DFT results

Crystal & Symmetry & Case & Method & Remark & Result \\
\hline
Mo(110) clean surface & - & reaction MoCl5 → MoCl4* + Cl* (dissociative adsorption), in-plane supercell area 1.12 nm² & r2SCAN+rVV10 & this method missed its lab check on barriers; no saddle was found & barrier height with respect to the start of the path 0.00 eV \\
SiO2 on the (001) surface of Si0.75Ge0.25 constrained in plane to the silicon lattice & - & Si atom (bonded to 1 H at 1.47 Å, 2 Si at 2.33 Å and 1 Ge at 2.37 Å; 1.0 Å into the Si0.75Ge0.25 from the interface) in a stack & r2SCAN ΔSCF on HSE06 geometries & atoms' shifts narrowly missed their lab check; one small model of the interface; the alloy is an ordered stand-in; the frozen core made Si's shifts 12% too large in test molecules & Si 2p CLS vs. mean BE inside Si0.75Ge0.25 -0.01 eV \\
gas-phase ligand exchange between HfI4 and AlH(CH3)2 to form HfHI3 and Al(CH3)2I & - & - & PBE0-D3(BJ)//ωB97X-D3(BJ) & not checked against measurements & ΔH_r(T = 298 K) 30.4 kJ mol⁻¹ \\
Si(100)-(2×1) surface with all dimers doubly occupied by F (one per dimer atom) & - & one impact of a neutral 25 eV Ar atom, incident along the normal, on a line that passes 1.28 Å from F 1.5 Å above the top and 1.26 Å from Si at the top, slab at 0 K & r2SCAN+rVV10 on r2SCAN geometries & not checked against measurements; one trajectory, not a mean & net impact-induced energy change after slab relaxation, counting departed species at rest and taking the unimpacted slab plus free projectile as zero 1.73 eV \\
a-HfO2, surface OH number density = 6.7 per nm² & - & etch step *Hf + *OH + HF(g) → *Hf-F + H2O(g) (HF turning OH into H2O), 1.19 nm² slab cell & transition-state theory on RPBE//r2SCAN+rVV10 & not checked against measurements; one patch of a glass that a learned potential made; other bonds change too; the products lie above the transition state & log10 of the rate coefficient in s⁻¹ for crossing the activation barrier from an intermediate, 25 °C 10.0; log10 of the rate coefficient in s⁻¹ for crossing the activation barrier from an intermediate, 250 °C 11.3; log10 of the rate coefficient in s⁻¹ for crossing the activation barrier from an intermediate, 600 °C 12.1 \\
the gas-phase dissociative electron attachment e⁻ + BMe3(NMe3) → BMe2(NMe3) + CH3⁻ & - & - & PBE0-D3(BJ)//ωB97X-D3(BJ) & not checked against measurements & thermochemical onset at 0 K 3.94 eV \\
amorphous In-Ga-Zn oxide (In:Ga:Zn = 1:1:2) & - & Zn atom (bonded to 4 O; 2.87 Å from the defect) at interstitial H (charge -1; as H on metal; nearest metals Zn at 1.7 Å, Zn at 1.8 Å, Ga at 2.2 Å, Zn at 2.9 Å and Zn at 3.1 Å) & r2SCAN meta-GGA & such values missed their lab check; a learned potential made the glass; usually not the lowest form at this charge; includes a lasting rearrangement of the glass; the sign means little, as η is near 1 & ⁶⁷Zn NMR quadrupolar coupling parameter C_Q -21.8 MHz; EFG asymmetry parameter η 0.99 \\
Si–Si oxidation reaction between the HO2⁻ anion and the SiH2(OH)–Si(OH)3 molecular cluster model of silicon in water & - & +3 explicit H₂O, c(etchant) = 1 mol/L, stepwise oxidation, alternative to the most favorable path found & ωB97M-V/C-PCM//B3LYP-D4 & this method missed its lab check & Gibbs energy of activation at 25 °C taken as the largest increase from the reactants or any preceding minimum 42.7 kJ mol⁻¹ \\
uncovered W(110) vs. NH2/NH-terminated amorphous Si3N4 (4.3 and 4.3 per nm² respectively) & - & initial uptake of Mo(CO)6 after the inhibitor aniline (100 Pa; a full layer wherever it stays), gas-phase precursor at a pressure of 10 Pa & transition-state theory on optB88-vdW//r2SCAN+rVV10 (no better than guessing on published processes) & r2SCAN+rVV10 missed its lab check on sticking probabilities; first steps on ideal surfaces, not a film's selectivity; one patch of a glass that a learned potential made; the slab has a lower form; this approach missed its lab check on selectivity; uptake on W(110) may be too high & log10 of the relative uptake rate on W(110) versus Si3N4 at 150 °C 10.4; log10 of the relative uptake rate on W(110) versus Si3N4 at 250 °C 9.2; log10 of the relative uptake rate on W(110) versus Si3N4 at 350 °C 8.4 \\
clean C54 TiSi2(001) surface & - & Sn atom (in C2H6NSn; bonded to N, and to Si of the surface) of reacted Sn(NMe2)4 (split into C2H6NSn (on Si and Ti), 2 × C2H6N (on Ti) and C2H6N (on Si)), coverage = 0.64/nm2 & PBEsol ΔSCF on r2SCAN+rVV10 geometries & not checked against measurements; the thin slab distorts; the surface is metastable, as it has a lower form; other products may be lower & core-level Sn 3d5/2 binding-energy shift (relative to Sn bonded to 4 N in gaseous Sn(NMe2)4, after adding the adsorbate-free surface's work function) -2.09 eV \\
trinickel aluminide & Pm-3m & oxygen interstitial migration, highest-energy TS for 3D migration, O coordination: 1 Al + 3 Ni & r2SCAN meta-GGA & run without spin, though r2SCAN would give the crystal moments & ħω of O (softer of two modes perpendicular to the path, fixed host) 75 meV; higher vibrational energy ħω of O perpendicular to the migration path (host atoms fixed) 79 meV \\
gas-phase reaction MoCl3 → MoCl2 + Cl & - & - & ωB97M(2)//PBE0-D3(BJ) & - & bond dissociation enthalpy at 298 K 386.7 kJ mol⁻¹ \\
SiH4 adsorbate on Rh(111) precovered with acetylacetonate (acac) at an areal density of 1.3 nm⁻² & - & 1.57 nm² cell, acac: acetylacetonate & RPBE//rev-vdW-DF2 & the same calculation in rev-vdW-DF2 missed its lab check on clean surfaces; it may split as it lands & adsorption energy E_ads (negative = bound) 0.15 eV \\
gaseous NiCpH & - & name: (cyclopentadienyl)hydridonickel & PBE0-D3(BJ)//ωB97X-D3(BJ) & not checked against measurements; the double hybrid and the other functionals disagree & vertical electron affinity 0.93 eV; adiabatic electron affinity EA_ad 1.16 eV \\
an isolated pair of neutral H and V atoms & - & lowest electronic state found, relative to the separate atoms & scalar-relativistic LDA & not checked against measurements & V(r = 0.6 Å) 36.82 eV; V(r = 0.7 Å) 21.29 eV; V(r = 0.8 Å) 12.30 eV; V(r = 0.9 Å) 6.729 eV; V(r = 1 Å) 3.115 eV; V(r = 1.1 Å) 0.730 eV \\
Heusler ScCu2In & Fm-3m & - & HSE06 hybrid DFT & not checked against measurements & specific Sharvin conductance, (001) plane 0.482 ×10¹⁵ S/m²; specific Sharvin conductance, (110) plane 0.495 ×10¹⁵ S/m²; specific Sharvin conductance, (111) plane 0.528 ×10¹⁵ S/m²; orientation-averaged ballistic conductance per unit area 0.504 ×10¹⁵ S/m² \\
(0001)-oriented β-Si3N4 with 6.0 NH2 and 6.0 NH surface species per nm² & - & band of the rock of NH2 bonded to Si (the lower in wavenumber of 2 such; 2 modes per cell) at the reacting site after the step N-H* + MoCl5 → N-MoCl4* + HCl, 1.5 nm² per periodic cell & rev-vdW-DF2 & not checked against measurements; the product may have lower forms; less sure, as it couples to atoms that were held & IR band intensity per simulation cell (electric field along the surface normal) 0.4 km/mol \\
clean (001) surface of silicon with 2×1 periodicity & - & reaction C2H2(g) → C2H2* (addition to dangling bonds; one C atom bonds to each site) at the two atoms of one dimer (bare Ge and bare Ge), in-plane supercell area 2.36 nm² & r2SCAN+rVV10 & this method missed its lab check on barriers & activation energy from the adsorbed state 0.21 eV; transition-state energy relative to the separated reactants -0.40 eV; backward reaction barrier 1.61 eV \\
Si on the Sc site at the coincidence interface between Al3Sc(111) and N-terminated TaN(0001) in the WC structure & - & 1 solute per 0.87 nm², 1:4 surface unit cell match, twist angle 0°, TaN strain -1.6% and -1.6% & DFT (PBEsol) & the same calculation in r2SCAN missed its lab check; an idealized interface, with no sites tried inside the TaN; the conductor would break within itself first; the fracture surfaces are metastable & Rice-Wang change in cleavage work per impurity atom (negative when embrittling), impurity left on the Al3Sc side of the cleaved interface -0.22 eV \\
zinc(II) sulfide & F-43m & cleavage fracture on (110) planes & r2SCAN meta-GGA & this method missed its lab check; leaves out plastic flow and lattice trapping & Griffith K_Ic for the least tough crack-front direction 0.323 MPa m^0.5; Griffith fracture toughness K_Ic (max. over crack front orientations) 0.355 MPa m^0.5 \\
amorphous InGaZnO4 of low density (5.53 g/cm³) & - & O vacancy (charge +1; the missing O was bonded to 2 In, 1 Ga and 1 Zn; nearest metals Ga at 1.7 Å, Zn at 2.0 Å, In at 2.5 Å, In at 2.9 Å and Ga at 3.2 Å) & HSE06 on r2SCAN geometries & not checked against measurements; a learned potential made the glass; this form is never the stable one in HSE06 & In, Ga and H hyperfine-induced ESR width (SD of the full spectrum about its centre) 58.3 mT; residual In, Ga and H hyperfine-induced ESR width without the dominant nucleus (SD of the full spectrum about its centre) 15.1 mT; participation ratio (PR) of the spin density as a fraction of a roughly 170-atom cell 0.043 \\
lead-doped SnO2 (space group P42/mnm) with 4.17% of the tin substituted (1.1×10²¹ dopant atoms/cm³) & - & regularly spaced neutral dopants, constrained to the pristine r2SCAN cell, no SO coupling & r2SCAN meta-GGA & not checked against measurements & VBM energy of the doped crystal relative to the pristine VBM, after alignment at the host cores -0.012 eV; unfolded spectral weight of the valence band maximum 100 %; Pb contribution to the valence band maximum 0.0 %; ΔE_CBM (doped minus undoped, host cores aligned) -0.126 eV; Bloch spectral weight of the CB edge 96 %; CBM weight on Pb 7.4 % \\
reaction of H2O with GeH2(OH)(SnH3) in water to give GeH2(OH)2 and SnH4 & - & undissociated solutes at 1 mol L⁻¹ in pure water, no explicit solvent molecules & PBE0-D3(BJ)/SMD//B3LYP-D4 & checked against only a few measurements & Δ_rG(25 °C) 3.4 kJ mol⁻¹ \\
aqueous cleavage of the B-O bond of [B(OH)3-OSiH3]⁻ (a cluster model of borosilicate glass) by HF with H3O⁺ & - & 3 further explicit waters, etchant at 1 mol/L, its parts already together, dissociative path & ωB97M-V/C-PCM//B3LYP-D4 & this method missed its lab check; the change with temperature is unreliable & log10 of the reaction rate per bond in 1/s from the Eyring equation at 80 °C with the preassociated etchant complex at 1 M 7.2 \\